First-principles data

Calculations on half-Heusler ZrPdPb (F-43m) with DFT (r2SCAN) yield a relative energy of the ZrBeSi-type form of 169 meV per atom.

Calculations on half-Heusler ZrIrAs (F-43m) with DFT (r2SCAN) yield a relative energy of the ZrBeSi-type form of 241 meV per atom.

Calculations on CuMgP (F$\bar{4}$3m) with DFT (r2SCAN) yield a relative energy of the ZrBeSi-type form of -60 meV per atom.

Calculations on half-Heusler BiNiMg (F$\bar{4}$3m) with DFT (r2SCAN) yield a relative energy of the ZrBeSi-type form of 245 meV per atom.